Calculated properties

Task: estimate the r2SCAN result for Li2AsP [P21/c, #14].
Answer: net moment 0.00 μB per atom